Task: estimate the DFT-HSE06 result for MgThN2 in No. 166.
Answer: calculated E_gap 2.4 eV

Q: What does DFT-r2SCAN give for Co5Al3 in No. 139?
A: The max. atomic moment is 2.22 μ_B, the spontaneous magnetization is 0.76 T, the absolute DOS spin polarization at EF is 97 % and the energy change from FM to the most stable non-FM ordering is 61 meV per magnetic atom.

Task: estimate the DFT-r2SCAN result for the (211) surface of Na3Ba2Th3F18 in No. 229.
Answer: ionization energy 3.1 eV

Q: What does DFT-HSE06 give for Li2MgHf2N4 in P63/mmc?
A: The calculated E_gap is 2.5 eV.